[r²SCAN] KNO2 in C2, monoclinic: K0 = 20 GPa
[PBEsol] Sc2PdCu in P4/mmm, tetragonal: volume = 17.0 Å³ per atom
[PBEsol] RhNiCuSi in F-43m, cubic: calculated energy band gap = 0.00 eV
[OFR2] TiTaO4 in I41md, tetragonal: mean density of states in a window of roughly ±0.4 eV centred on EF = 0.316 states/eV per atom, electron spin polarization in an energy window around EF = 67.81 %, largest local spin magnetic moment μ_spin = 0.759 μ_B